We ran r2SCAN+rVV10 on wurtzite ZnO doped with 16.7% Ca on the cation sites (fully relaxed, single Zn₄₀Ca₈O₄₈ SQS, single domain) and found that its clamped-ion piezoelectric coefficient e33 is -0.60 C/m², its internal-strain contribution to the piezoelectric constant e33 is 2.25 C/m² and its clamped-ion elastic constant C33 is 268 GPa.
We ran r2SCAN+rVV10 on the etch step (*O)3SiF + HF(g) + iPrOH(g) → (*O)2SiF2 + *OH + CH3(CH(CH3)(OH))(g) (HF breaking the Si-O back bond, with iPrOH as the proton's relay) on α-cristobalite SiO2(101) with 4.9 single silanols per nm² (1.63 nm² cell) (remark: so low a frequency is only rough) and found that its lower bound on the wavenumber of the unstable (imaginary) mode at the TS is 83 cm⁻¹.